Computed values

BaN2SrZn [P4/mmm] / r2SCAN+rVV10 / formation enthalpy -0.68 eV per atom
CdSe3Sn2 [P-3m1] / r2SCAN / volume per atom 25.9 Å³ per atom
PbCl2-type calcium fluoride / r2SCAN / mass per unit volume 3.52 g/cm^3 / formation energy ΔEcp relative to the most competing phases 35 meV per atom / E_coh per atom 5.49 eV per atom; vs expt.: CaF2 (Fm-3m): density 3.18 g/cm³ (natural), cohesive energy 5.36 eV per atom (heats of formation)
wurtzite-derived Zn2SbN3 [Cmc21] / r2SCAN+rVV10 / mass per unit volume 6.37 g/cm^3 / formation energy ΔEcp relative to the most competing phases 31 meV per atom / E_coh per atom 3.45 eV per atom
AsNaSr [P-62m] / the Wannier-Mott model (on r2SCAN's masses and permittivity) / effective Bohr radius of the Mott-Wannier exciton 35.8 Å / exciton binding energy in the hydrogenic Wannier model 0.028 eV
GaP2Sc [R3m] / r2SCAN / volume per atom 20.5 Å³ per atom
BiKO2 [Cm] / r2SCAN (remark: without LO-TO splitting) / top zone-centre optical mode 427 1/cm
α-thorium tetrachloride / r2SCAN+rVV10 with independent particles and HSE06's gap / high-frequency dielectric constant ε∞ in the independent-particle approximation 3.69 / Abbe number 34.3 / polarization-dependent absorption edge shift 0.02 eV / theoretical maximum solar cell efficiency for a film 500 nm thick 0.0 % / absorption coefficient at 589 nm 0.00 per μm